formula	symmetry	system	theory	calculated minimum vertical band gap [eV]
rhombohedral Ge₅SSe₃Te	R3m	at a pressure of 6 GPa	HSE	0.366
tetragonal Al₂SiS	I-42d	-	DFT-LDA	1.493